Computed values

Calculations on ScSi₃ (scandium silicide) (Cmcm) with r²SCAN yield an energy of the cheapest swap of two unlike atoms of 2.77 eV.